Computed values

Formula, Space group, Case, Theory, Remark, Result
Sc4InAlN6, Pm, "neutral N vacancy (next to 2 Al, 1 In and 3 Sc), 24-atom cell, from the pure elements", r2SCAN+rVV10, doubtful: it includes the strain energy of another functional's geometry, formation energy E_f 3.58 eV
monoclinic Sn8AgPd2, C2/m, "(100)-oriented surface, film 8.2 angstroms in thickness", r²SCAN, -, surface energy per unit area 0.59 J/m²
Pt13Ag3, P-6m2, -, HSE03, -, density of states within about 0.4 eV of the Fermi energy 0.817 states/eV per atom
triclinic AgBaF5, P-1, -, HISS, doubtful, CBM effective mass 3.48 mₑ
tetragonal AgPd2Sc2, P4/mbm, "(100)-oriented surface, film 14.7 angstroms in thickness", GGA-PBEsol, doubtful, density of states within about 0.2 eV of the Fermi energy 0.778 states/eV per atom
hexagonal AlHf2B6, P6/mmm, "(10-10)-oriented surface, film 9.2 angstroms in thickness", r²SCAN, -, WF 4.26 eV
rhombohedral Mo2TiSi2C5, R3m, "neutral molybdenum monovacancy (V_Mo) (site 2 of 2), 40-atom supercell, elemental reference states", GAM, doubtful: it includes the strain energy of another functional's geometry, formation energy E_f 1.49 eV
monoclinic BiSb3S6, P21/m, "arsenic dopant on an antimony site (As_Sb) (site 1 of 3), with 16.7% arsenic", PBEsol+D3(BJ), -, theoretical widest band gap in the vicinity of the Fermi level 0.663 eV; theoretical highest occupied to lowest unoccupied eigenvalue gap 0.663 eV
SrScAgTe3, Cmcm, -, r²SCAN, -, a 4.349 angstrom; cell length b 14.55 angstrom; cell parameter along the c axis 11.18 angstrom; density 5.851 g/cc; mean nearest-neighbour distance 2.894 angstrom; avg. distance from Te to its 3 NNs 2.900 angstrom
hexagonal VNb4N5, P-6m2, "neutral hydrogen interstitial (H_i), calculated in a cell of 40 atoms", AM05, -, density of states within about 0.4 eV of the Fermi energy 0.173 states/eV per atom
monoclinic CrMo2TiN4, Cm, -, GGA-PBEsol, -, a 4.873 angstrom; cell length b 2.814 angstrom; cell parameter along the c axis 10.87 angstrom
triclinic BiTe2Br4, P-1, "2D form, number of layers: 1", HISS+SOC, -, valence band maximum below the vacuum level 7.46 eV